{"compound": "hydroxylated m-HfO₂(1̄11) slab with 2.3 singly coordinated and 2.3 bridge-bonded OH groups per nm² of surface", "system": "surface Hf atom (bonded to 6 O, and to F of the adsorbate; 1.6 Å below the adsorbate-free surface's top heavy atom; one of 2 alike) beside intact adsorbed WF6, coverage 0.76 per nm²", "method": "PBEsol ΔSCF on r2SCAN+rVV10 geometries", "remark": "its lab check passed, but had no case like this; less sure for a transition metal in a compound", "Hf 4f7/2 binding energy shift relative to the substrate peak [eV]": 0.28}
{"compound": "α-cristobalite SiO2(101) with 4.9 single silanols per nm²", "system": "Hf atom (in C4H13HfN2O; bonded to 2 N and O, and to 2 O of the surface) of the adsorbed product of the step O-Hf(C5H5)(NMe2)2* + H2O → O-Hf(NMe2)2(OH)* + CpH (earlier: HfCp(NMe2)3 binds at O-H and loses NMe2 as HNMe2), coverage 0.61 per nm²", "method": "PBEsol ΔSCF on r2SCAN+rVV10 geometries", "remark": "not checked against measurements; the product may have lower forms; less sure for a transition metal in a compound", "Hf 4f7/2 binding energy shift with respect to Hf coordinated by 3 N and 5 C in gas-phase CpHf(NMe2)3 [eV]": 1.33}